Computed values

formula  system  method  remark  number of contacts per unit area between film Ti and electrode O atoms [per nm²]  shortest contact distance between film Ti and electrode O atoms [Å]  average Ti–O contact length (Ti in the film, O in the electrode) [Å]  number of contacts per unit area between film O and electrode Sr atoms [per nm²]  shortest contact distance between film O and electrode Sr atoms [Å]  average O–Sr contact length (O in the film, Sr in the electrode) [Å]
short-circuited SrRuO$_3$/PbTiO$_3$/SrRuO$_3$ (001) capacitor with a tetragonal P4mm film and SrO-terminated electrodes  17 cation planes thick, ending in TiO2, at -1% biaxial strain, cubic perovskite SrRuO3 strained to fit the film, abrupt single-domain model, at the interface that the polarization points away from  r2SCAN+rVV10  not checked against measurements  6.8  2.19  2.19  27.1  2.60  2.60